* Al$_5$As$_3$Se$_3$ in Pmm2, at 0.5 GPa: SCAN+rVV10 calculated smallest direct gap 1.582 eV
* Nb$_2$Pt$_2$Se$_5$Te$_3$ in P3m1, on the lattice of Ti2Pt2Se5Te3: HSE06+D3(BJ) (remark: doubtful: the average over energy may be far from the value at the Fermi level itself, and can even change the other way) density of states within about 0.4 eV of the Fermi level 0.367 states/eV per atom
* AgInGa$_5$ in P4/mmm, +2.4% biaxial strain in the (110) plane: HSEsol+SOC density of states within about 0.2 eV of the Fermi level 0.260 states/eV per atom, mean in-plane stress, positive in tension 1.644 GPa
* TiAlBr$_6$ in R$\bar{3}$: GAM volume 27.9 Å³/atom
* La$_4$GeP$_2$Se in P$\bar{1}$: r2SCAN meta-GGA density of states within about 0.4 eV of the Fermi level 0.271 states/eV per atom, energy relative to the P2/m order 7.835 meV/atom
* PbSnSe$_2$ in P$\bar{1}$: HSE12 calculated smallest direct gap 1.281 eV
* NaCa$_3$Ta$_2$O$_9$ in P$\bar{3}$m1: HSE06 hybrid DFT calculated band gap 0.00 eV
* strontium zirconium selenide in Pnma: r2SCAN meta-GGA volume 26.3 Å³/atom
* Co$_4$Au$_5$In in P4/mmm: DFT (PBEsol) magnetic moment 0.66 μB/atom
* Pb3MoO6 in C2/m, -3% biaxial strain in the (001) plane: MS2 volume 14.7 Å³/atom
* KVN$_2$ in Fd$\bar{3}$m: PET-OMat-S+D3(BJ) (machine-learned potential) lowest optical phonon at the zone centre (negative if imaginary) -153.1 cm⁻¹
* GaAl2P3 in P3m1, -1.6% uniaxial strain along [0001]: GFN1-xTB (tight binding) energy relative to the unstrained cell 1.964 meV/atom, uniaxial stress, positive in tension -1.898 GPa
* RuRhNiCu in Cmm2: HSE06 hybrid DFT formation energy 0.34 eV/atom
* Sc4SiGe3 in P-1, P-1 order with 50% unlike pairs: TM (remark: doubtful: it includes the strain energy of another functional's geometry) energy relative to the Cm order -0.869 meV/atom
* In$_5$Ga$_3$Se$_7$S in P3m1: optB88-vdW hole mass (harmonic mean over directions) 0.298 m_e
* CsEuTe$_2$ in P6$_3$/mmc, -2.4% uniaxial strain along [0001]: DFT (PBEsol) density of states within about 0.2 eV of the Fermi level 1.327 states/eV per atom, spin polarisation near the Fermi level 82.15 %, largest spin moment on one atom 6.352 μB, energy relative to the unstrained cell 1.703 meV/atom, uniaxial stress, positive in tension -0.581 GPa
* NbPtS$_3$Se in P3m1: rVV10 density of states within about 0.2 eV of the Fermi level 0.428 states/eV per atom
* CaMgZn$_2$Se$_4$ in Amm2: HSE06 hybrid DFT lattice constant a 4.214 Å, lattice constant b 10.01 Å, lattice constant c 10.66 Å, density 3.773 g/cm³, mean distance to the nearest neighbour 2.525 Å
* Ti2RuC in P63/mmc: PET-OMat-S (machine-learned potential) volume 12.8 Å³/atom
* Sc$_2$Sb$_2$Se$_3$Te$_3$ in Pm: LAK calculated band gap 0.49 eV
* Zr$_4$TaC$_3$N$_2$ in R$\bar{3}$m: r2SCAN meta-GGA density 8.257 g/cm³, mean distance to the nearest neighbour 2.295 Å, lattice constant a 3.263 Å, lattice constant c 39.91 Å, mean distance from the Ta site to its 6 nearest neighbours 2.267 Å
* HfZrS$_2$ in Pmma: vdW-DF3-opt2 volume 17.1 Å³/atom
* Rb$_2$NaTa$_3$Se$_9$ in P$\bar{3}$m1: vdW-DF-C09 (remark: doubtful: it includes the strain energy of another functional's geometry) formation energy -0.79 eV/atom
* Mg$_5$Zn in Amm2: HSE06 hybrid DFT density of states within about 0.2 eV of the Fermi level 0.325 states/eV per atom
* Sr2ZrSnO6 in C2/m: SevenNet-0 (machine-learned potential) (remark: without LO-TO splitting) highest zone-center phonon 734 cm-1
* MnPtS$_2$ in R$\bar{3}$m: HSE06 hybrid DFT calculated band gap 0.00 eV
* U3O8 in Cmmm: MS1 (remark: doubtful) density of states within about 0.4 eV of the Fermi level 0.395 states/eV per atom, spin polarisation near the Fermi level 95.32 %
* Fe2PtB2 in P4/mbm: r2SCAN meta-GGA (remark: doubtful) lowest optical phonon at the zone centre (negative if imaginary) 80.91 cm⁻¹
* Ca$_2$H$_3$Br in P$\bar{3}$m1, -0.8% uniaxial strain along [0001]: HSE06+BSE refractive index at 589 nm with excitons 2.415
* ZrRuSi in P$\bar{6}$2m, +1.5% uniaxial strain along [11-20]: MACE-MPA-0 (machine-learned potential) energy relative to the unstrained cell 2.334 meV/atom, uniaxial stress, positive in tension 3.098 GPa
* Cr4NbGa3 in I4/mmm: MS1 magnetic moment 1.18 μB/atom
* NiPd$_3$InSn in P3m1: SCAN density of states within about 0.2 eV of the Fermi level 0.468 states/eV per atom